First-principles data

monoclinic Sb2Sc2SeTe5 (Cm) was studied in PBE+D3(BJ), where its mean distance from the Sc site to its 5 nearest neighbours equals 2.922 Å.
Within DFT-PBEsol, monoclinic Al3B2N6Sc (Cm) is found to have a mean distance from the Sc site to its 5 nearest neighbours of 2.165 Å.